First-principles data

Compound & Space group & Functional & Result & expt. \\
\hline
NaAgBi$_2$S$_4$ & C2, no. 5 & HSE06 & calculated E$_g$^dir 2.02 eV & - \\
BeICl & Ima2 & HSE06 & calculated E$_g$^dir 5.66 eV & - \\
RbScTe$_2$ & R$\bar{3}$m, no. 166 & HSE06 & calculated E$_g$^dir 2.27 eV; calculated band gap in the presence of spin-orbit coupling 1.27 eV & - \\
CsBi$_5$Te$_8$ & C2/m, no. 12 & HSE06 & calculated E$_g$^dir 1.44 eV & - \\
TcP3 & Pnma & HSE06 & calculated E$_g$^dir 0.94 eV & - \\
lithium aluminum hydride & Cmmm, no. 65 & HSE06 & calculated E$_g$^dir 4.97 eV & - \\
TlIBrF & P2$_1$/m, no. 11 & HSE06 & calculated E$_g$^dir 2.87 eV & - \\
K2TiH6 & Fm-3m & r²SCAN & calculated E$_g$^dir 2.35 eV & - \\
sodium calcium orthosilicate & P2$_1$3, no. 198 & HSE06 & calculated E$_g$^dir 5.14 eV & - \\
BaGa$_2$SnSe$_6$ & P1, no. 1 & HSE06 & calculated E$_g$^dir 2.52 eV & BaGa2SnSe6 (trigonal, R3): band gap 1.95 eV \\
Ba$_2$H$_3$Br & P$\bar{3}$m1, no. 164 & HSE06 & calculated E$_g$^dir 3.47 eV & - \\
hexagonal zinc indium sulfide & P3m1, no. 156 & r²SCAN & calculated E$_g$^dir 0.46 eV & ZnIn2S4 (hexagonal, P63mc): optical gap 2.44 eV (powder, hydrothermal flower-like particles about 1 um across, approximate value, UV-vis diffuse reflectance) \\